calcium titanate (P21/c) by r2SCAN => average volume of calcium atoms by Bader partitioning 11.9 Å³, average volume of titanium atoms by Bader partitioning 7.8 Å³, average volume of oxygen atoms by Bader partitioning 14.9 Å³
W3Se4S2 (P-6m2) by r2SCAN+rVV10 => average volume of tungsten atoms by Bader partitioning 13.7 Å³, average volume of selenium atoms by Bader partitioning 24.7 Å³, average volume of sulfur atoms by Bader partitioning 21.7 Å³